Calculated properties

compound	symmetry	method	calculated lowest direct bandgap [eV]	calculated band gap with SOC [eV]
Cu2BaTe2	No. 62	HSE	1.28	1.10